Calculated properties

Task: estimate the r²SCAN + SOC result for electrons in GeNb₂O₆ (space group Cc).
Answer: Seebeck coefficient at 600 K (doping 1e+18 per cm³) -767 μV/K, Seebeck coefficient at 600 K (doping 1e+19 per cm³) -569 μV/K, Seebeck coefficient at 600 K (doping 1e+20 per cm³) -370 μV/K and Seebeck coefficient at 600 K (doping 1e+21 per cm³) -171 μV/K